Simulation summary

monoclinic MoReS2Te2 (No. 8) was studied in PBE+D3(BJ), where its lattice constant a equals 12.89 Å, its lattice constant b equals 3.262 Å, its lattice constant c equals 5.730 Å, its density equals 8.388 g/cm³, its mean distance to the nearest neighbour equals 2.489 Å and its β of the conventional cell equals 98.67 °.
TaNbN2 (Pm) was studied in PBE, where its lattice constant a equals 5.236 Å, its lattice constant b equals 2.917 Å and its lattice constant c equals 9.069 Å.
Br at the S position (site 4 of 4) in trigonal HgZn3S4 (No. 156) (ε_biaxial = +0.75%, strain plane (0001) in the ordered-cell basis, Br doping level 6.25%) was studied in PBE, where its lattice constant a equals 3.958 Å, its lattice constant c equals 13.29 Å, its mean distance from the doped site to its 4 nearest neighbours equals 2.857 Å and its change in volume per atom equals 2.621 %.
Within PBEsol, La at the Hf position (site 3 of 3) in trigonal HfSiC2 (No. 156) (substituted fraction x = 1/12) is found to have a lattice constant a of 3.303 Å, a lattice constant c of 16.69 Å, a mean distance from the doped site to its 4 nearest neighbours of 2.332 Å and a change in volume per atom of 1.537 %.
Within r2SCAN, C at the N position (next to 1 Nb and 1 Ta) in monoclinic Ta3NbN4O4 (No. 8) (12.5% C-doped) is found to have a lattice constant a of 13.17 Å, a lattice constant b of 3.865 Å, a lattice constant c of 6.764 Å, a mean distance from the doped site to its 2 nearest neighbours of 1.997 Å and a change in volume per atom of 0.964 %.
Nb substituting for Zr in Ba2ZrSnO6 (Fm-3m) (1 in 4) was studied in PBE, where its lattice constant a equals 8.405 Å, its mean distance from the doped site to its 6 nearest neighbours equals 2.063 Å and its change in volume per atom equals -0.420 %.
Within rev-vdW-DF2, I at the Se position (site 2 of 2) in orthorhombic Pb4SSe3 (No. 25) (16.7% I-doped) is found to have a lattice constant a of 4.394 Å, a lattice constant b of 12.35 Å, a lattice constant c of 4.393 Å, a mean distance from the doped site to its 6 nearest neighbours of 3.225 Å and a change in volume per atom of 3.823 %.
monoclinic GaAl6As7 (No. 8) was studied in PBE, where its lattice constant a equals 7.029 Å, its lattice constant b equals 4.058 Å and its lattice constant c equals 23.27 Å.
Within r2SCAN, rhombohedral HfZrCN (No. 160) is found to have a lattice constant a of 3.260 Å and a lattice constant c of 16.01 Å.
A (001) film of MgPt2Al (with a thickness of about 10 Å, orientation given in the ordered crystal's own axes) was studied in PBEsol, where its lattice constant a equals 4.909 Å, its lattice constant b equals 4.945 Å, its mean distance to the nearest neighbour equals 2.552 Å and its height between the outermost atoms equals 8.667 Å.
Within r2SCAN, S at the As position in tetragonal Be2GeSiAs4 (No. 82) (substituted fraction x = 1/16) is found to have a lattice constant a of 5.374 Å, a lattice constant c of 10.70 Å, a mean distance from the doped site to its 4 nearest neighbours of 2.313 Å and a change in volume per atom of -0.436 %.
Within PBE, YSc2N3 (Pmmm) is found to have a lattice constant a of 3.291 Å, a lattice constant b of 4.666 Å, a lattice constant c of 9.892 Å, a density of 4.828 g/cm³, a mean distance to the nearest neighbour of 2.302 Å and a mean distance from Sc to its 6 nearest neighbours of 2.318 Å.
Within PBE+D3(BJ), triclinic Sb4S3Te3 (No. 1) is found to have a lattice constant a of 4.074 Å, a lattice constant b of 7.047 Å and a lattice constant c of 9.895 Å.
Within PBE+D3(BJ), ZrSnS4 (P2/m) is found to have a lattice constant a of 5.705 Å, a lattice constant b of 3.639 Å, a lattice constant c of 6.404 Å, a density of 4.227 g/cm³, a mean distance to the nearest neighbour of 2.555 Å and a β of the conventional cell of 91.96 °.
Ge at the Sb position in rhombohedral BiSbSeTe2 (No. 160) (14.3% Ge-doped) was studied in PBE+D3(BJ), where its lattice constant a equals 4.219 Å, its lattice constant c equals 29.59 Å, its mean distance from the doped site to its 6 nearest neighbours equals 2.989 Å and its change in volume per atom equals -0.855 %.
Bi at the Nb position in β-Nb2N (No. 162) (substituted fraction x = 1/18) was studied in PBEsol, where its lattice constant a equals 5.321 Å, its lattice constant c equals 4.959 Å, its mean distance from the doped site to its 3 nearest neighbours equals 2.449 Å and its change in volume per atom equals 2.342 %.